Simulation summary

## cubic NiAl (Pm-3m), suspended (110)-oriented film, 0.4 nm in thickness,, 2 monolayers
RPBE on rescaled r2SCAN geometries results
density of states at the Fermi level: 0.741 states/(eV atom)

## cubic IrAl (Pm-3m), suspended (100)-oriented film, 1.05 nm in thickness,, 7-atomic-layer slab with two Al-terminated surfaces
PBEsol on rescaled r2SCAN geometries results
density of states at the Fermi level: 0.566 states/(eV atom)

## hexagonal Ru (P6₃/mmc), suspended (10-10)-oriented film, 0.94 nm in thickness,, 8 atomic layers, Ru termination top and bottom, bulk-truncated d_12 = 0.78 Å
PBEsol on rescaled r2SCAN geometries results
remark: functionals differ widely on its moments
density of states at the Fermi level: 1.24 states/(eV atom)

## cubic RhAl (Pm-3m), C atoms dispersed at random in the lattice interstices, N_defects/N_sites = 11.8/100
DFT (PBEsol) results
remark: a cell changed shape, which a film might not allow; not fully relaxed
density of states at the Fermi level: 0.35 states/(eV atom)

## IrSi (Pnma), randomly placed interstitial O atoms, 3.0 per 100 lattice sites
LDA on PBEsol geometries results
density of states at the Fermi level: 0.32 states/(eV atom)

## Rh (Fm-3m), free-standing 0.81 nm diameter [110] nanowire, 10 atoms per repeat
PBEsol on rescaled r2SCAN geometries results
remark: functionals differ widely on its moments
density of states at the Fermi level: 2.01 states/(eV atom)

## orthorhombic TiSi₂ (Fddd), suspended (111)-oriented film, 0.5 nm in thickness,, a < b < c setting, 8 atomic planes, Si-terminated top and bottom, as-cut spacing of 0.28 Å to the next Si plane
r2SCAN meta-GGA results
remark: partly reconstructed from the ideal cut
density of states at the Fermi level: 0.385 states/(eV atom)

## tetragonal CuAl₂ (I4/mcm), free-standing wire, 1.35 nm across and running along [110],, wire stoichiometry Al₅₆Cu₂₈, 84 atoms in the 1D unit cell
RPBE on rescaled r2SCAN geometries results
density of states at the Fermi level: 0.430 states/(eV atom)

## tetragonal TiAl (P4/mmm), free-standing wire, 0.6 nm across and running along [110],, indices of the four-atom cell, 5 atoms per repeat, as Al3Ti2
PBEsol on rescaled r2SCAN geometries results
density of states at the Fermi level: 0.875 states/(eV atom)

## cubic Al₃Lu (Pm-3m), randomly distributed Al vacancies, 5.8 defects per 100 lattice sites, i.e. 8% of the Al sublattice
DFT (PBEsol) results
density of states at the Fermi level: 0.35 states/(eV atom)

## cubic TiN (Fm-3m), randomly distributed Ti vacancies, 12.0 defects per 100 lattice sites, i.e. 24% of the Ti sublattice
LDA on PBEsol geometries results
density of states at the Fermi level: 0.11 states/(eV atom)

## cubic PtAl (P2₁3), suspended (100)-oriented film, 1.22 nm in thickness,, 10 atomic layers, both surfaces Al/Pt-terminated and cleaved 0.92 Å above the next Al/Pt layer
PBEsol on rescaled r2SCAN geometries results
density of states at the Fermi level: 0.227 states/(eV atom)